Computed values

Compound & Space group & System & Functional & Remark & Result \\
\hline
TiN & Fm-3m & ordered alloy with Hf on 1 of 8 Ti sites, neutral Ti7HfN8 cell of symmetry Fm-3m, in tension along [100], other stresses relaxed & RPBE & not checked against measurements; earlier instabilities weren't tested; the pure host has one before its peak & tensile σ$_{ideal}$ (first true-stress peak) 27.4 GPa; engineering tensile strain at peak stress 12.5 %; change in ideal tensile strength relative to the pure host -3.2 % \\
molybdenum & Im-3m, no. 229 & ordered substitutional alloy with Mg occupying 1/16 of the Mo sites, neutral Mo15Mg cell of symmetry Pm-3m, in tension along [100], other stresses relaxed & RPBE & not checked against measurements; earlier instabilities weren't tested & tensile σ$_{ideal}$ (first true-stress peak) 23.1 GPa; engineering tensile strain at peak stress 12.5 %; change in ideal tensile strength relative to the pure host -15.6 % \\
W & Im-3m & ordered alloy with Os on 1 of 16 W sites, neutral W15Os cell of symmetry Pm-3m, in tension along [100], other stresses relaxed & DFT-r2SCAN & not checked against measurements; earlier instabilities weren't tested & tensile σ$_{ideal}$ (first true-stress peak) 28.6 GPa; engineering tensile strain at peak stress 12.5 %; change in ideal tensile strength relative to the pure host -11.6 % \\
Σ5 (210)[001] symmetric tilt grain boundary in CsCl-type NiAl & - & pulled along its normal at 0 K with the lateral lattice held, 88-site bicrystal 5.7 Å across at its narrowest with boundaries 14 Å apart, 450 eV cutoff & DFT-PBEsol & not checked against measurements; usually a few % past an instability & ideal tensile strength σ$_{max}$ (peak normal stress) 20.2 GPa \\